DFT results

| Formula | System | Functional | Remark | Harmonic vibrational wavenumber ν̃ [cm^-1] |
|---|---|---|---|---|
| α-cristobalite SiO2(101) surface with 4.9 single silanol groups per nm² | band of the Hf-O stretch of OH bonded to Hf (the highest in wavenumber of 3 such; one mode per cell) at the reacting site after the step O-Hf(C5H5)(OH)2* + H2O → O-Hf(OH)3* + CpH (earlier: HfCp(NMe2)3 binds at O-H and loses NMe2 as HNMe2, then H2O replaces the grafted group's NMe2 with OH, releasing HNMe2 (twice)), 1.6 nm² per periodic cell | DFT (PBEsol) | such values missed their lab check in r2SCAN+rVV10; the product may have lower forms; less sure, as it couples to atoms that were held | 699 |